r²SCAN+D3(BJ) gives Au<sub>2</sub>CdSe<sub>3</sub>SiTe [Cm] a calculated direct gap E<sub>g</sub>,dir of 0.363 eV.